DFT results

compound & space group & case & functional & remark & result \\
\hline
O$_6$PtRa$_2$Sc & Fm$\bar{3}$m & $\mathrm{O_{i}}^{×}$, 40-atom host supercell, chemical potentials taken from the elemental phases & HSE06 & doubtful: it includes the strain energy of another functional's geometry & ΔE$_f$ 3.66 eV \\
AcHO & R$\bar{3}$m & (10$\bar{1}$0)-oriented surface, t$_{film}$ = 4.8 Å & HSE06 & - & electron affinity (EA) 1.88 eV \\